Computed values

GGA-PBEsol predicts that the orthorhombic rubidium mercury indium telluride RbHg2InTe4(010) surface in I222 (13.2 Å film) has a surface energy of 0.11 J/m².

GGA-PBEsol predicts that the (110) surface of Nb2CrMn in Fm-3m (4.3 Å film) has a surface energy of 2.71 J/m².

SOGGA predicts that the tetragonal intermetallic BaZn2Bi2(100) surface in I4/mmm (5.0 Å film) (remark: doubtful: it includes the strain energy of another functional's geometry) has a surface energy of 0.59 J/m².

r²SCAN gives the orthorhombic intermetallic TiV6Mo5(010) surface in Cmmm (6.5 Å film) a surface energy of 2.87 J/m².